DFT results

strained cells' stresses (r2SCAN+rVV10) run on BaCuCl3 (barium copper chloride) in Cmcm, No. 63, temperature: 900, bands: hse06, carriers: electrons, doping: 19 finished: longitudinal elastic modulus (AMSET input) = 53 GPa